Simulation summary

LaPd2ZnAl (space group P4/nmm)
functional: r2SCAN
volume: 19.6 Å³ per atom